DFT results

Within r²SCAN, a Zn atom (with a share of the trapped electrons; neighbours O at 1.95, 1.97 and 2.02 Å; nearest metal Ga at 2.54 Å; 1.49 Å from the defect) at an O vacancy (charge 0; the missing O was bonded to 1 In, 1 Ga and 2 Zn; nearest metals Ga at 1.5 Å, Zn at 1.5 Å, In at 2.2 Å, Zn at 2.5 Å and Zn at 3.6 Å) in a-InGaZnO₄ (cooling rate 3 K/ps) (remark: such values missed their lab check; a learned potential made the glass; the sign means little, as η is near 1) is found to have a nuclear quadrupole coupling constant C_Q of ⁶⁷Zn of -11.0 MHz and an asymmetry η_Q of the quadrupole coupling tensor of 0.93.